DFT results

(-111)-oriented monoclinic HfO<sub>2</sub> after surface hydroxylation (2.3 × 10¹⁴ terminal and 2.3 × 10¹⁴ bridging OH groups/cm²), surface Hf atom (bonded to 6 O, and to Cl of the adsorbate; 1.7 Å below the adsorbate-free surface's top heavy atom; one of 2 alike) beside the adsorbed product of the step O-H* + HfCl4 → O-HfCl3* + HCl, at a coverage of 0.76/nm² by HSE06 ΔSCF on r2SCAN+rVV10 geometries (remark: its lab check passed, but had no case like this; the product may have lower forms; less sure for a transition metal in a compound) => ΔBE(Hf 4f7/2) vs. the substrate peak 0.15 eV